intermetallic SrLa8Ir5 (space group #12) | DFT (r2SCAN) | Vzz at the Sr nucleus: 1.69 ×10²¹ V/m² | strontium electric field gradient (EFG) asymmetry parameter: 1 | abs(CQ) for Sr: 12.4 MHz | max. NQR freq. (Sr): 1.89 MHz
C11H11NO2 (space group #11) | r2SCAN+rVV10 shifted to the HSE06 gap | n (E ∥ b, λ = 589 nm): 1.53 | n(589 nm) at 23° from the a axis: 1.84 | principal refractive index at 589 nm (axis inclined 28° to c): 2.03
intermetallic Sc3AgAl2 (space group #123) | DFT (r2SCAN) | net magnetic moment μ: 0.00 μ_B/atom
Y4AsTe2S (space group #10) | r2SCAN+rVV10 | ρλ product along the least favorable axis: 46.2 ×10⁻¹⁶ Ω m²
intermetallic SrMg2Sn (space group #129) | DFT (r2SCAN) | ⟨q_Bader⟩(Sr): 1.31 e | ⟨q_Bader⟩(Mg): 0.76 e | ⟨q_Bader⟩(Sn): -2.84 e
intermetallic Ta3W2Pd (space group #123) | DFT (r2SCAN) | Vzz at the W nucleus: 6.16 ×10²¹ V/m² | tungsten electric field gradient (EFG) asymmetry parameter: 0.00 | Vzz at the Pd nucleus: -6.04 ×10²¹ V/m² | palladium electric field gradient (EFG) asymmetry parameter: 0.00 | abs(CQ) for Pd: 96.5 MHz | max. NQR freq. (Pd): 28.9 MHz
HfRhPdGa (space group F-43m) | DFT (r2SCAN) | R(450 nm): 44 % | R(550 nm): 35 % | R(633 nm): 34 % | R(650 nm): 35 %
Cr4OF11 (space group #2) | r2SCAN+U | shortest Cr–O bond length: 1.78 Å | shortest Cr–F bond length: 1.90 Å